First-principles data

W$_{5}$Mo$_{3}$ in R32, rhombohedral, (10$\bar{1}$0) facet, 6.1 Å thick / optB88-vdW (remark: doubtful: it includes the strain energy of another functional's geometry) / surface formation energy: 3.54 J/m²
LaYNi2Ge4 in Amm2, (110) surface, 7.4 Å film / r2SCAN+rVV10 (remark: doubtful: it includes the strain energy of another functional's geometry) / surface formation energy: 1.47 J/m²
Sr$_{2}$MgAu in P4/mmm, tetragonal, (110) facet, 10.8 Å thick / DFT-PBEsol / surface formation energy: 0.52 J/m²
MgPt$_{2}$In in I4/mmm, tetragonal, (100) facet, 4.2 Å thick / DFT-r2SCAN / surface formation energy: 1.26 J/m²